Simulation summary

Formula & Symmetry & Theory & Mean Bader effective charge Q$_B$ of Ti [e] & Mean Bader effective charge Q$_B$ of V [e] & Mean Bader effective charge Q$_B$ of O [e] \\
\hline
triclinic Ti$_2$V$_2$O$_7$ & P1 & r²SCAN+U & 2.31 & 1.95 & -1.22 \\